{"compound": "Mg3CdF8", "space_group": "Cmmm, #65", "method": "GGA-PBEsol", "static εr": 6.2}
{"compound": "vacancy-ordered double perovskite Rb2PtCl6", "system": "+1% biaxial strain in the (001) plane", "method": "GGA-PBEsol", "static εr": 6.6}
{"compound": "NaNCO", "space_group": "R3m, #160", "system": "at 4 GPa", "method": "GGA-PBEsol", "static εr": 3.8}
{"compound": "Zn3HgS3Se", "space_group": "Amm2, #38", "method": "GGA-PBEsol", "remark": "doubtful", "static εr": 11.9}
{"compound": "K2HgTiSe4", "space_group": "I-42m", "method": "GGA-PBEsol", "static εr": 11.1}
{"compound": "InSiP", "space_group": "R3m", "method": "GGA-PBEsol", "remark": "doubtful", "static εr": 13.8}
{"compound": "AgIn4I5", "space_group": "R-3m, #166", "method": "GGA-PBEsol", "remark": "doubtful", "static εr": 26.8}
{"compound": "Cs2YScTe4", "space_group": "P-3m1, #164", "method": "GGA-PBEsol", "static εr": 14.8}